Simulation summary

Mg2ZrO4 (C2/m), at 600 K; r2SCAN; lattice thermal conductivity within one 100 nm grain (a) 2.8 W/(m K); lattice thermal conductivity within one 100 nm grain (b) 5.8 W/(m K); lattice thermal conductivity within one 100 nm grain (c) 3.6 W/(m K)